Simulation summary

SiC in F-43m, W on Si's site at the Si core of the 90° Shockley partial, Burgers vector 1/6⟨112⟩, line along ⟨110⟩, glide plane (111), core structure: glide set, with the double-period reconstruction, one defect per 12.3 Å of line | HSE06 on r2SCAN geometries (remark: not checked against measurements) | thermodynamically stable defect charge state at the core, midgap Fermi level 1 e | stable q (bulk site, E_F − E_V = E_g/2) 1 e | Fermi level above the bulk VBM at which the defect at the core changes between charge states +2 and +1 0.74 eV | Fermi level above the bulk VBM at which the defect at the core changes between charge states +1 and 0 1.52 eV | (+2/+1) transition level above the bulk valence band maximum for the defect in bulk material 1.10 eV | (+1/0) transition level above the bulk valence band maximum for the defect in bulk material 1.76 eV